Calculations on Al2GaAsSb2 [Imm2] (4.5 GPa) with PBEsol yield a unit-cell parameter a of 4.150 Å, a b of 12.44 Å, a lattice parameter c of 5.853 Å, a density of 4.860 g/cm³, an average nearest-neighbour interatomic distance of 2.476 Å and a minimum first-shell distance around Sb of 2.585 Å.